tetragonal Nb2VRh (P4/mmm), +4.5% (001) biaxial strain, out-of-plane dimension fixed
functional: PET-OMAD-S (machine-learned potential)
frequency of the lowest Γ-point optical mode (negative values denote imaginary frequencies): 96.92 cm-1

In2GaAl2N5 (I-4m2)
functional: DFT-r2SCAN
lattice parameter a: 3.273 Å
c-axis lattice parameter: 23.34 Å
crystal density: 5.621 g/cm^3
average nearest-neighbor distance ⟨d_NN⟩: 1.974 Å

orthorhombic HfZrB4 (Immm)
functional: r2SCAN+D3(BJ)-ATM+SOC
atomic volume: 10.0 Å³ per atom

tetragonal Mg2ZrCu (I4/mmm)
functional: BLYP
atomic volume: 19.9 Å³ per atom